DFT results

formula & space group & system & method & result \\
\hline
NaHgVO4 & Cmcm & - & PBE+U & highest spin magnetic moment among all atomic sites 0.000 μB \\
AsTeCl & - & sheet & PET-MAD-S 1.6 (machine-learned potential) & enthalpy of formation -0.3 eV/atom \\
Cu3Au-type TaIr$_{3}$ & - & - & PET-OMat-S (machine-learned potential) & lowest optical-branch frequency at the BZ center (negative for an imaginary mode) 120.7 cm-1 \\
Cd4S2SeTe & Pmm2 & - & rev-vdW-DF2 & volume 25 Å³ per atom \\